DFT results

hydroxylated m-HfO$_{2}$(-111) surface with terminal OH, bridging OH and H$_{2}$O coverages of 2.3, 2.3 and 2.3 nm⁻², F atom (in C5HF6O2; bonded to C; one of 6 alike) of reacted hexafluoroacetylacetone (enol) (split into C5HF6O2 (on Hf) and H (on O)), surface concentration Γ = 0.76 nm⁻²; PBEsol ΔSCF on r2SCAN+rVV10 geometries (remark: not checked against measurements; other products may be lower); core-level F 1s binding-energy shift relative to F bonded to C in gaseous Hhfac, a mean over 6 such atoms: -1.17 eV
bare alpha-Al$_{2}$O$_{3}$ (0001), F atom (in F4W; bonded to W, and to Al of the surface; one of 2 alike) of the adsorbed product of the step WF5* → WF4* + F* (earlier: WF6 dissociates at its bond to F), surface concentration Γ = 0.73 nm⁻²; r2SCAN ΔSCF on r2SCAN+rVV10 geometries (remark: not checked against measurements; the product may have lower forms); ΔBE(F 1s) vs. F bonded to W in WF$_{6}$(g): -1.64 eV; initial-state contribution to the fluorine 1s chemical shift from fluorine bonded to tungsten in WF$_{6}$ vapour: -0.99 eV; final-state relaxation contribution to the F 1s chemical shift from fluorine bonded to tungsten in the free WF$_{6}$ molecule: -0.65 eV
(111) surface of TiN with a full oxygen overlayer where the next nitrogen layer would lie and hydrogen on every third oxygen atom, F atom (bonded to C; one of 2 alike) of intact adsorbed CF2, surface concentration Γ = 1.08 nm⁻²; r2SCAN ΔSCF on r2SCAN+rVV10 geometries (remark: not checked against measurements; an idealized termination; at best metastable, as a reacted form is lower); BE(F 1s) + Φ(adsorbate-free surface) − BE(F 1s, F bonded to C in CF$_{2}$ gas): -5.17 eV; F 1s BE shift, initial-state part (adsorbate-free surface WF added, reference: F bonded to C in gas-phase CF$_{2}$): -2.23 eV; electronic relaxation part of the work-function-corrected fluorine 1s XPS shift vs. F attached to C in CF$_{2}$ vapour (Φ of the adsorbate-free surface added): -2.94 eV
hydroxylated anatase TiO2(001), with 4.7 terminal OH per nm², F atom (in F3Ti; bonded to Ti; one of 3 alike) of the adsorbed product of the step O-H* + TiF4 → O-TiF3* + HF, coverage 0.78 per nm²; HSE06 ΔSCF on r2SCAN+rVV10 geometries (remark: not checked against measurements; the real surface's full reconstruction is left out; the product may have lower forms); ΔBE(F 1s) vs. F bonded to Ti in TiF$_{4}$(g): -2.79 eV
clean (0001) surface of β-Si$_{3}$N$_{4}$, F atom (bonded to Si of the surface; one of 3 alike) of reacted NF3 (split into N (on N) and 3 × F (on Si)), surface concentration Γ = 0.67 nm⁻²; PBEsol ΔSCF on r2SCAN+rVV10 geometries (remark: not checked against measurements; the surface is metastable, as it has a lower form; other products may be lower); ΔBE(F 1s) vs. F bonded to N in NF$_{3}$(g): -3.27 eV
beta-Ga2O3 [C2/m], F on O's site next to In on Ga's site, charge +1, on the Ga site with 6 O at 1.94 to 2.07 Å and the O site with 3 Ga at 1.84 to 1.94 Å, atom: F with 2 Ga at 1.93 to 2.19 Å and 1 In at 2.23 Å, part of the defect; HSE06 ΔSCF on r2SCAN geometries (remark: such values missed their lab check, which had only other elements); F 1s binding energy minus that of fluorine substituting for oxygen in charge state +1: 0.12 eV
bare (100)-oriented copper surface, F atom (bonded to 2 Cu of the surface; F-surface Cu 2.01 Å) of reacted SF6 (split into F3S (with no bond to the surface) and 3 × F (on Cu)), surface concentration Γ = 0.99 nm⁻²; RPBE ΔSCF on r2SCAN+rVV10 geometries (remark: not checked against measurements; other products may be lower); BE(F 1s) + Φ(adsorbate-free surface) − BE(F 1s, F bonded to S in SF$_{6}$ gas): -7.20 eV